## GeSiN<sub>2</sub>O (space group Cm, monoclinic)
PBE0 results
calculated maximum gap around the Fermi energy: 5.755 eV
calculated energy separation between the highest filled and lowest empty states: 5.755 eV

## Ti<sub>3</sub>GeO<sub>8</sub> (space group P2, monoclinic)
GGA-PBEsol results
maximum zone-centre phonon frequency ω<sub>max</sub> of the modelled cell: 793.6 cm⁻¹
energy relative to the composition-weighted average of GeO<sub>2</sub> and TiO<sub>2</sub> in their Pbcn forms: 8.003 meV per atom

## GaAl4P5 (space group R3m), (11-20) surface, 5.8 Å film
HSE03 results
calculated lowest direct band-gap energy E<sub>dir</sub>: 0.924 eV

## ZrHfS<sub>2</sub>Se<sub>2</sub> (space group P-3m1, trigonal), H<sub>i</sub><sup>×</sup>, relative to the pure elements, supercell of 24 atoms
PET-OMat-S+D3(BJ) (machine-learned potential) results
defect formation energy: 0.53 eV

## BN (space group P-6m2)
GLLB-SC results
remark: doubtful
hole effective mass (harmonic mean over directions): 1.682 m0

## Sn<sub>2</sub>Ge<sub>2</sub>H, two-dimensional structure, F-terminated in place of the outermost H
r²SCAN+rVV10 results
CBM depth below vacuum: 7.43 eV

## In<sub>6</sub>PAs<sub>3</sub>Sb<sub>2</sub> (space group P3m1, trigonal), Va<sub>In</sub><sup>×</sup> (site 5 of 6), relative to the pure elements, supercell of 36 atoms
GGA-PBE results
defect formation energy: 2.86 eV

## PbSnO2 (space group P4mm), sheet, 1 layer
rev-vdW-DF2 results
remark: doubtful
ionization potential: 5.81 eV

## IrCoGeSi (space group P21), (001) surface, 9.4 Å film
GGA-PBEsol results
DOS within ~0.2 eV of E<sub>F</sub>: 0.717 states/eV per atom

## CoPtGeSi(100) slab (space group P2<sub>1</sub>, monoclinic), thickness t = 8.9 Å
MACE-MPA-0 (machine-learned potential) results
specific surface energy: 0.83 J/m^2

## MoSiC<sub>2</sub>(11-20) slab (space group P6<sub>3</sub>mc, hexagonal), thickness t = 4.7 Å
optB88-vdW results
remark: doubtful: it includes the strain energy of another functional's geometry
specific surface energy: 2.17 J/m^2

## Rh-Al compound RhAl<sub>3</sub> (space group Pm-3m, cubic), (111) facet, thickness t = 4.4 Å
WC results
calculated E<sub>gap</sub>: 0.00 eV